DFT results

Crystal; System; Theory; Remark; ¹⁷O quadrupole coupling constant (C_Q) [MHz]
amorphous In-Ga oxide (In:Ga = 2:1); O atom (bonded to 2 In and 1 Ga at 1.78 to 2.22 Å), defect-free, quenched sample 7; LAK on r²SCAN geometries; "such values missed their lab check; a learned potential made the glass"; 5.20